r2SCAN predicts that La4NiAl in P2_1/m, no. 11 has a formation energy of -0.2 eV/atom.
r2SCAN predicts that K3Si(NO3)F6 in P6_3/mmc, no. 194 has a formation energy of -2.6 eV/atom.
r2SCAN gives AcZrSbO6 in P-31c, no. 163 a formation energy of -2.9 eV/atom.
r2SCAN gives CaZnPb in P6_3/mmc, no. 194 a formation energy of -0.4 eV/atom.
r2SCAN gives Y3Ag4Zn2 in C2/m, no. 12 a formation energy of -0.3 eV/atom.
r²SCAN+U predicts that FrPuF6 in R-3, no. 148 has a formation energy of -3.4 eV/atom.
r2SCAN predicts that Tb5DyN6 in C2/m has a formation energy of -1.9 eV/atom.
r2SCAN gives LiPa3U3S8 in R-3m, no. 166 a formation energy of -1.8 eV/atom.
r²SCAN+rVV10 predicts that Tl3NpSe4 in C2/c has a formation energy of -0.9 eV/atom.
r2SCAN gives PdNb3S6 in R-3, no. 148 a formation energy of -1.1 eV/atom.
r2SCAN predicts that Ag9BS6 in P1, no. 1 has a formation energy of -0.2 eV/atom.
r²SCAN+rVV10 predicts that Tl3CrSb2Se6 in C2/m, no. 12 has a formation energy of -0.5 eV/atom.
r²SCAN+U gives K2Co(SeO3)2 in C2/m, no. 12 a formation energy of -1.5 eV/atom.
r2SCAN gives VCuZn in I4mm, no. 107 a formation energy of -0.1 eV/atom.
r2SCAN predicts that Pt7CuGe2 in I4/mmm has a formation energy of -0.3 eV/atom.
r2SCAN gives Ba4AgBi3O12 in Im-3m, no. 229 a formation energy of -1.9 eV/atom.